According to HSE06, V_Ga close to the interface of Al$_2$O$_3$ on the Ga-terminated (001) face of GaAs (3.2 Å deep in GaAs, measured from interface 1 (upper cation-terminated (001) face of GaAs against Al$_2$O$_3$), 4 As neighbours) (remark: one site in one model; a metastable level; includes a wider rearrangement of the stack; the defect moves or rebonds away from this site; not converged with the cell's size; this method missed its lab check) has a Franck–Condon (vertical) charge transition level, +3 → +2, above the GaAs valence band edge of 0.60 eV, a reorganisation energy released in charge state +2 after vertical charge transition from +3 of 0.28 eV, a Franck–Condon (vertical) charge transition level, +2 → +3, above the GaAs valence band edge of 0.00 eV, a reorganisation energy released in charge state +3 after vertical charge transition from +2 of 0.32 eV and a ΔQ between the relaxed geometries of charge states +3 and +2 of 3.8 amu^½ Å.